Simulation summary

With B3LYP-D4/C-PCM with no outer waters, we obtain for aqueous [CrCl(H2O)5]²⁺ (octahedral, quartet) a d(O–H) of the most positively charged hydrogen of 0.974 angstrom, a zero-point vibrational energy (ZPVE) of 337.2 kJ mol⁻¹ and a CN(Cr) of 6. With HSE06, we obtain for S substituting for O in bromellite (BeO) (remark: the carriers may be the host's own; a charge may not be stable; the host's gap may be too narrow) a (4+/2+) level relative to the valence band maximum of 0.50 eV and a (4+/2+) level's depth below the conduction band minimum of 9.07 eV. With r2SCAN, we obtain for Ga/Ta co-substituted ZrO₂ (monoclinic, P21/c) with cation fractions of 3.12% and 3.12%, respectively (zero stress, one Zr₃₀GaTaO₆₄ special quasirandom structure (SQS)) (remark: not checked against measurements) a calculated bandgap energy (counting any defect levels) of 4.04 eV. With HSE06 on r2SCAN+rVV10 geometries, we obtain for lanthanum-doped wurtzite GaN (8.33% of cation sites) (ε = +1% (biaxial), (0001) film, Ga₄₄La₄N₄₈ SQS supercell, collective wurtzite-to-wurtzite inversion via the layered-hexagonal geometry) a calculated bandgap energy (at the transition state) of 2.84 eV. Calculations on a hydroxyl's O at an O vacancy holding two H (charge +2) in amorphous In-Ga oxide (In:Ga = 3:1) with LAK ΔSCF on r2SCAN geometries (remark: a learned potential made the glass; without the cell's charged background, about 0.2 eV higher per unit of positive charge; some sites include a lasting rearrangement of the glass) yield a mean O 1s core-level binding-energy shift over 4 sites (relative to the O mean in the defect-free film) of 1.87 eV, an O 1s binding energy minus its mean over O atoms in the defect-free film, lowest of 4 sites of 1.45 eV and a highest of 4 site-resolved oxygen 1s binding-energy shifts, with the oxygen mean in the defect-free film taken as zero of 2.56 eV. With RPBE//r2SCAN+rVV10, we obtain for the reaction CH3* + H* → CH4(g) (recombinative desorption) at two neighbouring top atoms (Si-CH3 and Si-H) on otherwise hydrogen-covered (111) surface of silicon (simulation cell of area 1.15 nm²) (remark: r2SCAN+rVV10 missed its lab check on barriers; a state with two lone dangling bonds may have a lower, spin-polarized form) an activation energy Ea of 2.99 eV and a reverse activation energy relative to the adsorbed products of 1.22 eV. With B2GP-PLYP-D3(BJ)//ωB97X-D3(BJ), we obtain for dissociative electron attachment to gas-phase SiH(NH₂)₂ forming NH₂⁻ and SiH(NH₂) (remark: not checked against measurements) a thermodynamic energy threshold E_thr at 0 K of 2.16 eV. With PBE0-D3(BJ), we obtain for the gas-phase reaction AsH2(OiPr) → AsH + iPrOH a transition-state imaginary wavenumber (magnitude) of 1509 1/cm, a breaking As-H bond length in the transition state of 1.654 angstrom, a breaking As-O bond length in the transition state of 2.024 angstrom and a d(O-H) of the forming bond in the transition state of 1.276 angstrom. With r2SCAN+rVV10, we obtain for wurtzite GaN co-doped with Mg (33.3% of cation sites) and Nb (16.7% of cation sites) (zero stress, one Ga₂₄Mg₁₆Nb₈N₄₈ special quasirandom structure (SQS)) (remark: this method missed its lab check) an ion-clamped dielectric constant perpendicular to c of 5.81 and an extraordinary component of the high-frequency dielectric tensor, E ∥ c of 6.12. With r2SCAN+rVV10 on rescaled r2SCAN geometries, we obtain for B trapped at a vacancy of Si in WSi2 [I4/mmm] (B next to 5 Si and 5 W) (remark: not checked against measurements) a binding energy of interstitial boron to the vacancy excluding ZPE (positive for attraction) of 3.34 eV and a trapping energy of interstitial boron at the vacancy (positive if trapping is favourable, including r2SCAN zero-point energy) of 3.40 eV. Calculations on Si-doped monoclinic HfO₂ (P21/c) with 3.12% of cation sites substituted (zero stress, one Hf₃₁SiO₆₄ special quasirandom structure (SQS)) with r2SCAN+rVV10 (remark: not checked against measurements) yield a direction-averaged optical permittivity of 4.54. Calculations on C trapped at a vacancy of Ru in RuSi [Pm-3m] (C next to 2 Si and 3 Ru, including the vacancy's formation, C taken from diamond, removed Ru referred to the pure element) with r2SCAN+rVV10 on rescaled r2SCAN geometries (remark: not checked against measurements) yield an E_sol (no ZPE) of 4.62 eV. Calculations on a C atom (in C8H19MoN2; bonded to 3 H and C; one of 6 alike) of the adsorbed product of the step O-Mo(NtBu)2(NMe2)* → O-MoH(NtBu)2* + MeN=CH2 (earlier: Mo(NtBu)2(NMe2)2 binds at O-H and loses NMe2 as HNMe2) on (101)-oriented α-cristobalite SiO₂ with a single-silanol surface concentration of 4.9 × 10¹⁴ cm⁻² (adsorbed at an areal density of 0.61/nm²) with HSE06 ΔSCF on r2SCAN+rVV10 geometries (remark: not checked against measurements; the product may have lower forms) yield a core-level C 1s binding-energy shift (relative to C bonded to 3 H and C in gaseous Mo(NtBu)2(NMe2)2) of 0.11 eV. Calculations on a Cl atom (bonded to 3 Ru of the surface) of reacted SiMe2Cl2 (split into C2H6ClSi (on O and Ru) and Cl (on Ru)) on Ru(0001)-(2×2) with 0.25 ML of O in hcp sites (adsorbed at an areal density of 0.99/nm²) with PBEsol ΔSCF on r2SCAN+rVV10 geometries (remark: not checked against measurements; other products may be lower) yield a core-level Cl 2p3/2 binding-energy shift (relative to Cl bonded to Si in gaseous SiMe2Cl2, after adding the adsorbate-free surface's work function) of -1.83 eV. Calculations on an In atom (bonded to 5 O; 3.27 Å from the defect) at interstitial H (charge -1; as H on metal; nearest metals In at 1.8 Å, In at 2.0 Å, Ga at 3.2 Å, In at 3.3 Å and Zn at 3.5 Å) in non-crystalline In–Ga–Zn oxide with [In]:[Ga]:[Zn] = 10:1:1 with r2SCAN (remark: not checked against measurements; a learned potential made the glass; usually not the lowest form at this charge; without the cell's charged background, about 0.2 eV higher per unit of positive charge; with the core hole its sign may differ) yield an initial-state chemical shift of the In 1s binding energy from its mean in the defect-free film of 0.16 eV and an initial-state In 1s core-level shift (CLS) from the same atom's binding energy in the pristine structure of 0.04 eV. Calculations on the (112) antiphase boundary in AlIr [#221] (1/2[111̄] shift, after a sideways translation away from the ideal geometry) with r2SCAN (remark: rough) yield an excess volume per unit fault area, ΔV/A of 0.29 angstrom. Calculations on the reaction MoO(Cp)* → Mo(Cp)* + O* on Mo(111) with r2SCAN+rVV10//rev-vdW-DF2 (remark: this method puts whole depositions too far uphill) yield a reaction energy E_rxn, non-interacting separate adsorbates of -0.31 eV. With rev-vdW-DF2//r2SCAN+rVV10, we obtain for HNMe2 adsorbed on a free monolayer of MoS2, with one top S in 16 missing (molecular adsorption, coverage 0.72 nm⁻²) (remark: not checked against measurements) an energy of adsorption, negative when adsorption is favorable of -0.38 eV. With LAK ΔSCF on r2SCAN geometries, we obtain for an In atom (neighbours O at 2.15, 2.16, 2.22, 2.33, 2.38 and 2.63 Å; H at 1.82 Å; nearest metal Ga at 3.12 Å; 1.82 Å from the defect) at an O vacancy holding one H (charge +1; as H on metal; the missing O was bonded to 2 In and 1 Ga; nearest metals In at 2.0 Å, In at 2.1 Å, Ga at 2.8 Å, In at 3.1 Å and Ga at 3.2 Å) in amorphous In-Ga oxide (In:Ga = 2:1) (remark: not checked against measurements; a learned potential made the glass; includes a lasting rearrangement of the glass; without the cell's charged background, about 0.2 eV higher per unit of positive charge) an In 3d core-level shift (CLS) from the mean In binding energy in the pristine film of -0.29 eV. With r2SCAN+rVV10, we obtain for one H2O molecule in amorphous TiO₂ network (at the bottleneck of one simulation cell, centered 1.59 Å from the nearest atom of the unperturbed glass, shortest guest–host contact H···O 1.38 Å) (remark: not checked against measurements; a learned potential made the glass; bonds of the glass change; for the intact gas, which may also react with the glass; the gas reacts beyond the saddle; a lower path may be missing) a permeation activation energy EP (maximum along the most favorable pathway through the glass, measured from the free gas) of 2.10 eV, a migration barrier from the lowest-energy site to the highest saddle point on the most favorable path through the glass of 3.14 eV and a zero-point energy correction to the permeation barrier of 0.11 eV. Calculations on a Zn atom (neighbours O at 1.97, 1.99 and 2.07 Å; H at 1.63 Å; nearest metal Zn at 2.91 Å; 1.63 Å from the defect) at an O vacancy holding two H (charge +2; as one H on metal and a hydroxyl; the missing O was bonded to 2 In and 2 Zn; nearest metals Zn at 1.7 Å, Zn at 1.9 Å, In at 2.9 Å, In at 3.4 Å and Ga at 3.5 Å) in InGaZnO₄ (amorphous, quench rate = 270 K/ps) with r2SCAN ΔSCF (remark: not checked against measurements; a learned potential made the glass; includes a lasting rearrangement of the glass; without the cell's charged background, about 0.2 eV higher per unit of positive charge) yield a Zn 2p core-level shift (CLS) from the mean Zn binding energy in the pristine film of 0.32 eV. With RPBE//rev-vdW-DF2, we obtain for an adlayer of atomic C on Al-terminated NiAl(100) (1.0 nm² cell) (remark: not checked against measurements) an adlayer formation energy per adsorbate at 1.0/nm², with gaseous CH₄ and H₂ as reference states of 1.34 eV, an adlayer formation energy per adsorbate at 4.0/nm², with gaseous CH₄ and H₂ as reference states of 1.67 eV, an adlayer formation energy per adsorbate at 6.0/nm², with gaseous CH₄ and H₂ as reference states of 1.92 eV, an adlayer formation energy per adsorbate at 8.0/nm², with gaseous CH₄ and H₂ as reference states of 2.04 eV and an adlayer formation energy per adsorbate at 12.1/nm², with gaseous CH₄ and H₂ as reference states of 2.63 eV. With r2SCAN + Boltzmann transport with a constant mean free path, we obtain for Au₅K₃Tl [#74] (r2SCAN-relaxed structure, a < c < b) (remark: not checked against measurements) a transverse ordinary magnetoresistance Δρ/ρ0 (three-axis mean, B × mean free path = 100 T·nm) of 4.5 %, a transverse ordinary magnetoresistance Δρ/ρ0 (three-axis mean, B × mean free path = 1000 T·nm) of 91 %, an orbital magnetoresistance with field parallel to current (average of three axes, B times mean free path = 100 T nm) of 2.9 % and an orbital magnetoresistance with field parallel to current (average of three axes, B times mean free path = 1000 T nm) of 34 %. With r2SCAN+rVV10, we obtain for Al₀.₇₅Sc₀.₂₅N, layered hexagonal, buckling suppressed by constraint, La dopant on 8.33% of cation sites (epitaxial constraint: wurtzite-phase (0001), biaxial strain +1%, single quasirandom configuration, Al₃₂Sc₁₂La₄N₄₈) an ECN of N of 3.4 and an average bond length of N of 1.917 angstrom.